Computed values

Task: estimate the MACE-MPA-0 (machine-learned potential) result for Ga3Sb2As [P3m1] (+0.75% biaxial strain in the (0001) plane).
Answer: energy relative to the unstrained structure 1.056 meV/atom and mean in-plane stress (negative in compression) 0.803 GPa